CsErCdTe₃ [Cmcm] | DFT-r2SCAN | lowest energy change on exchanging the positions of two dissimilar atoms: 1.43 eV
Rb₂Te₃ [Pnma] | r²SCAN+rVV10 | lowest energy change on exchanging the positions of two dissimilar atoms: 1.46 eV